crystal & system & method & remark & ¹⁷O quadrupolar coupling constant C_Q [MHz] \\
\hline
a-InGaZnO4 (cooling rate 3 K/ps) & O atom (bonded to 1 In, 1 Ga and 2 Zn; 3.14 Å from the defect) at an O vacancy (charge 0; the missing O was bonded to 1 Ga and 2 Zn; nearest metals Zn at 1.5 Å, Ga at 1.7 Å, Zn at 1.9 Å, Zn at 3.2 Å and Zn at 3.5 Å) & LAK on r²SCAN geometries & such values missed their lab check; a learned potential made the glass & -3.07 \\